Computed values

Fe4Pd4Pt (space group I4/mmm, No. 139) / DFT-r2SCAN / density of states at the Fermi energy 0.77 per eV per atom
Sr2RhPtGa4 (space group Amm2, No. 38) / DFT-r2SCAN / density of states at the Fermi energy 0.46 per eV per atom
Y2Ru2Si2C (space group C2/m, No. 12) / DFT-r2SCAN / density of states at the Fermi energy 0.42 per eV per atom
NbRuRhSn (space group I-4m2, No. 119) / DFT-r2SCAN / density of states at the Fermi energy 0.36 per eV per atom